Calculated properties

reaction SiH3N(CH3)2* → N(CH3)2* + SiH3* on Ni/Si-terminated NiSi(111) precovered with 1.9 (EtCp) per nm², surface cell area 1.54 nm²; harmonic transition-state theory on rev-vdW-DF2 (remark: this method missed its lab check on clean surfaces' barriers; may be too fast, as any rise to the separated fragments isn't counted); log10(kf/s⁻¹) at 200 °C 9.8; log10(kf/s⁻¹) at 300 °C 10.2; log10(kf/s⁻¹) at 400 °C 10.6
ZrO2, o-phase, Pbca, antipolar, epitaxially strained to the (101) plane of the polar phase at +3% biaxial strain, in its own lowest-energy orientation; HSE06 on r2SCAN+rVV10 geometries (remark: not checked against measurements); energy relative to the polar orthorhombic Pca2_1 film 3.9 meV per formula unit
the reaction HfCp2Cl2* → HfCpCl2* + (Cp)* on Si-terminated HfSi(210) (axes b < c < a); harmonic transition-state theory on rev-vdW-DF2 (remark: this method missed its lab check on barriers; DFT didn't follow the whole path); log10(kf/s⁻¹) at 200 °C 4.2; log10(kf/s⁻¹) at 300 °C 5.8; log10(kf/s⁻¹) at 400 °C 6.9; log10 of the backward rate constant in site⁻¹ s⁻¹ at 300 °C and unit coverages -2.1; log10 of the reaction probability per incident gas molecule at 300 °C 0.0
diamond(111), with one H on each top C atom, after replacing 13.7 H per nm² by F, reaction H(surface) + HF(g) → F(surface) + H2(g), 0.88 nm² surface cell; RPBE//r2SCAN+rVV10 (remark: r2SCAN+rVV10 missed its lab check on metals); cumulative average reaction energy up to this coverage, starting from zero 1.24 eV; average reaction energy from 9.1 per nm² to this coverage 1.61 eV
N adatom on a bare IrO2(110) slab, 0.83 adsorbates per nm²; vdW-DF2 (remark: the thin slab distorts; at best metastable, as a reacted form is lower in r2SCAN+rVV10; a bond of the surface opens); shortest interfacial N-Ir bond, adsorbate N to substrate Ir 1.94 Å
oxygen vacancy in 3:2:1 amorphous In-Ga-Zn oxide (In:Ga:Zn cation ratio), 174-atom supercell, sample 2; HISS + transition-state theory with r2SCAN prefactors (remark: a learned potential made the glass; not checked against measurements; corrected for the glass's own relaxation); log10 D0 (cm²/s), q = +2, 100–400 °C 0.0
the reaction H2* → 2 H* on Mo(321) precovered with 1.8 C6H6 per nm², 1.67 nm² cell; harmonic transition-state theory on RPBE//rev-vdW-DF2; log10 of the backward rate constant in site⁻¹ s⁻¹ at 300 °C and unit coverages 2.7; log10 of the reactive sticking coefficient at 300 °C, neglecting site blocking by the layer -1.7
N on O's site with added H near the interface of amorphous HfO2 on amorphous In3GaZn2O8, 2.6 Å into the amorphous In3GaZn2O8 from interface 1; HSE06 (remark: one site in one model; includes a wider rearrangement of the stack; the passivant doesn't stay bonded at the defect; not checked against measurements); binding energy with respect to atomic H (positive = exothermic binding), q = +1 → +1 3.42 eV
amorphous In-Ga-Zn oxide (In:Ga:Zn = 4:1:1), O atom (bonded to 2 In, 1 Ga and 1 Zn at 1.94 to 2.43 Å), defect-free, quenched sample 5; r2SCAN with semicore states (remark: such values missed their lab check; a learned potential made the glass); ¹⁷O NMR quadrupolar coupling parameter C_Q -2.35 MHz
CH3CHCH3* on Si/Ti-terminated Ti5Si3(0001); RPBE//rev-vdW-DF2 (remark: the same calculation in rev-vdW-DF2 missed its lab check; the program warned about an electronic state); formation energy w.r.t. CH4(g) + H2(g) 1.82 eV
CaF2 [Fm-3m], lanthanum–oxygen defect pair (LaCa–OF), charge 0, atom: F with 3 Ca at 2.38 to 2.39 Å and 1 La at 2.45 Å, 2.5 Å from the defect; HSE06 ΔSCF on r2SCAN geometries (remark: such values missed their lab check, which had only other elements); ΔEB(F 1s) relative to the perfect crystal 0.29 eV
monoclinic HfO2 [P21/c], Sr on Hf's site next to Ta on Hf's site, in its lowest form at each charge; HSE06 (remark: not checked against measurements); Ω_rel at q = 0 10.0 Å³
GaN, lithium–manganese defect pair (LiGa–MnGa), charge 0, spin 1, about Cs symmetry, nucleus: N with 1 Mn at 1.71 Å, 2 Ga at 2.00 Å and 1 Li at 2.27 Å, 1.71 Å from the atom with the most spin; r2SCAN on HSE06 geometries (remark: in a test radical the isotropic part was over 25% off the all-electron value); isotropic ¹⁴N hfcc -1.36 MHz; dipolar hyperfine coupling T of ¹⁴N (A∥ = A_iso + 2T) -1.79 MHz
a bilayer of WSiGeN4 (N-Ge-N-W-N-Si-N from the bottom) on WSi2N4 in AbBcBbA CaAbAaC stacking, sites lettered from the bottom, anions in capitals, strained to a common lattice; r2SCAN+rVV10 (remark: not checked against measurements); total energy relative to AbBcBbA BcCaCcB stacking 4.20 meV per unit cell; vertical distance between the nearest atomic planes of adjacent layers 2.935 Å; potential step ΔV (upper minus lower vacuum) 456.6 mV; frequency of the shearing vibration between rigid layers 15.0 cm^-1; interlayer breathing mode of rigid layers 28.1 cm^-1; electron transfer from the bottom layer to the top layer 1.83 ×10¹² cm⁻²
bare Ge(100), with buckled dimers (p(2×2)), Cl atom (bonded to Al, and to Ge of the surface) of intact adsorbed AlMe2Cl, coverage 0.78 per nm²; HSE06 ΔSCF on r2SCAN+rVV10 geometries (remark: its lab check passed, but had no case like this; at best metastable, as a reacted form is lower); Cl 2p3/2 BE (vs. E_vac of the adsorbate-free surface, one-point calibration to experiment) 203.77 eV
O_i close to the Si(001)–HfSiO4 boundary, 0.8 Å into the Si from interface 2, the lower (001) face of Si against HfSiO4, bonded to 2 Si at charge 0, bonded to 1 Hf + 1 Si at charge -2; HSE06 (remark: one site in one model; one charge is only metastable; includes a wider rearrangement of the stack; the defect moves or rebonds away from this site; its depth differs with its charge; this method missed its lab check); (-1/-2) charge transition level above the VBM of amorphous HfSiO4 3.29 eV; separation between the amorphous HfSiO4 conduction-band edge and the -1/-2 trap level, EC − Et 2.61 eV
amorphous SiO2 surface at a coverage of 4.1 OH per nm², C atom (in C12H28HfO4; bonded to 3 H and C; one of 8 alike) of reacted Hf(OiPr)4 (split into C9H21HfO3 (on O) and C3H7O (on Si)), adsorbate coverage of 0.34 per nm²; PBEsol ΔSCF on r2SCAN+rVV10 geometries (remark: not checked against measurements; one small patch, and a learned potential made the glass; the surface is metastable, as it has a lower form; other products may be lower); core-level C 1s binding-energy shift (relative to C bonded to 3 H and C in gaseous Hf(OiPr)4) -0.14 eV
Ga-Zn-O in the amorphous phase (Ga:Zn at. ratio 5:1), O atom (bonded to 2 Ga and 1 Zn at 1.88 to 2.02 Å), non-defective cell, melt-quench realization 3; r2SCAN with semicore states (remark: such values missed their lab check; a learned potential made the glass); ¹⁷O NMR quadrupolar coupling parameter C_Q 6.13 MHz
Ga_i in amorphous Ir45Ta55, optimized from starting points in the largest free-volume pockets, avg. over sites; RPBE on r2SCAN geometries (remark: the same calculation in r2SCAN missed its lab check; a learned potential made the glass; single hops understate the barrier to diffusion); min Em (single hop) 1.36 eV
hexagonal La2O3, aluminum–fluorine defect pair (AlLa–FO), defect charge +1, O site with coordination number 6, local symmetry Cs; r2SCAN; mean Al–O distance over 4 neighbors of the defect Al atom in a 70-site cell with one k-point 1.801 Å; shortest F–La bond length at the defect (70-site supercell, single k-point) 2.586 Å; net integrated spin magnetization 0 Bohr magnetons
gaseous MgH(NEt2), name: (diethylamido)hydridomagnesium; binary-encounter-Bethe (BEB) theory on G0W0 levels//ωB97X-D3(BJ) (remark: this method missed its lab check); maximum total EI cross section 18.0 Å²
4H-SiC(0001):H, one H per outermost Si atom, recoil ejection of H from the surface, outward normal impulse on an outermost hydrogen atom bound to 1 surface silicon atom, 0.98 nm² simulation cell at 0 K; r2SCAN (remark: not checked against measurements); vertical dissociation energy for removing a neutral hydrogen atom at fixed geometry 3.94 eV
amorphous In-Ga-Zn oxide (In:Ga:Zn = 1:3:2), Ga atom (neighbours O at 1.84, 1.85 and 1.85 Å; H at 1.56 Å; nearest metal Ga at 2.96 Å; 1.56 Å from the defect) at interstitial H (charge -1; as H on metal; nearest metals Ga at 1.6 Å, Zn at 1.8 Å, Ga at 3.1 Å, In at 3.2 Å and Ga at 3.3 Å); r2SCAN (remark: such values missed their lab check; a learned potential made the glass; usually not the lowest form at this charge; the sign means little, as η is near 1); ⁷¹Ga quadrupole coupling constant (C_Q) 22.2 MHz; asymmetry ηQ of the quadrupole coupling tensor 0.92
gaseous PbH2, name: lead dihydride; G0W0@ωB97X-D3(BJ)//ωB97X-D3(BJ); ionization energy of occupied level 1, counted from the highest, degenerate levels grouped 9.0 eV
monoclinic Ga2O3, potassium atom occupying a gallium lattice site (KGa), Ga site with O coordination number 6 and average bond distance 2.00 Å, supercell moment 1 μB for charge +1, 0 μB for charge 0; r2SCAN (remark: the same atoms are lower as another defect; such barriers missed their lab check, and real ones can be far lower); ΔEb for electron capture, q = +1 (classical, from potential energy curves along the configuration coordinate) 0.42 eV
intermediate in the aqueous oxidation of the Si-H bond of Si(SiH3)(OH)2-H (a cluster model of silicon) by H2O2 with HF, 3 further explicit waters, etchant at 1 mol/L, its parts already together, multistep oxidation; at this point: adduct; ωB97M-V/SMD//B3LYP-D4; Wiberg bond order (WBO) of the silicon–hydrogen bond to the leaving group 0.85; intrinsic atomic orbital partial charge on the central silicon atom 1.24 e; net atomic charge of the leaving H from IAO population analysis -0.22 e
interstitial H near the interfaces of ZrO2 on an interfacial SiO2 layer on Si(001), 1.6 Å into the amorphous ZrO2 from interface 3, the second interface of SiO2 with ZrO2, bonded to 1 O at charge +1, bonded to 2 Zr at charge -1, Fermi level at the VBM of Si, against H2 molecules; r2SCAN (remark: one site in one model; not checked against measurements); formation energy of the +1 charge state 0.30 eV
In-Zn-O in the amorphous phase (In:Zn at. ratio 2:1), metal atom (of those within 4 Å) whose 1s level changes most at interstitial H (charge +1); LAK on r2SCAN geometries (remark: such values missed their lab check; a learned potential made the glass; some sites aren't minima in HSE06; some sites include a lasting rearrangement of the glass); mean absolute ⁶⁷Zn NQCC (C_Q) across 14 sites where that atom is Zn 26.7 MHz; min abs(C_Q) of ⁶⁷Zn over 14 sites where the atom is Zn 12.0 MHz; greatest magnitude of C_Q = e²qQ/h for ⁶⁷Zn among 14 sites where the species is Zn 49.6 MHz; variability (1 SD) in the magnitude of the ⁶⁷Zn QCC (C_Q) across 14 Zn-occupied sites 10.5 MHz; mean absolute value of C_Q(Zn-67) over the 9 sites bonded to 4 O 26.8 MHz; mean absolute value of C_Q(Zn-67) over the 4 sites bonded to 5 O 20.8 MHz
the gas-phase protolysis GeCl4 + HBr → GeBrCl3 + HCl; CCSD(T)//ωB97X-D3(BJ); ΔrH(298 K) -7.0 kJ mol⁻¹
α-Al2O3, tantalum atom occupying an aluminum lattice site (TaAl), charge 0, spin 1, about C3 symmetry, nucleus: Al with 6 O at 1.81 to 1.99 Å, 3.25 Å from the atom with the most spin, mean of 3 alike; HSE06 (remark: the isotropic part lacks core polarization); ²⁷Al isotropic hyperfine coupling constant 9.07 MHz; ²⁷Al dipolar hyperfine coupling b (A∥ = a_iso + 2b) 0.65 MHz
amorphous In-Ga-Zn oxide (In:Ga:Zn = 2:1:3), O atom (bonded to 3 In and 1 Zn; 3.07 Å from the defect) at interstitial H (charge -1; as a hydroxyl; nearest metals In at 2.5 Å, In at 2.5 Å, Zn at 2.9 Å, In at 2.9 Å and Zn at 3.0 Å); r2SCAN (remark: such values missed their lab check; a learned potential made the glass; metals trap two of the electrons, and in HSE06 such forms are almost never as stable as charge +1; includes a lasting rearrangement of the glass); ¹⁷O NMR quadrupolar coupling parameter C_Q 3.57 MHz; asymmetry ηQ of the quadrupole coupling tensor 0.81
gaseous RuI(CO), name: carbonyliodoruthenium; G0W0@ωB97X-D3(BJ)//ωB97X-D3(BJ) (remark: not checked against measurements; a ground state's spin is unsure); ionization energy of occupied level 13, counted from the highest, degenerate levels grouped 35.5 eV